When a Mo interstitial in GaN (spin-1/2 defect with charge +1 in a roughly C_3v configuration) is calculated with DD-PBE0 on HSE06 geometries, the net spin on all the Ga atoms is 0.05 electrons, the net spin on all the Mo atoms is 0.77 electrons and the net spin on all the N atoms is 0.18 electrons.